Computed values

* GaCuMn (P-6m2): DFT-HSE06 computed band gap 0.00 eV
* HfNiAs2 (P4/nmm): DFT-HSE06 computed band gap 0.00 eV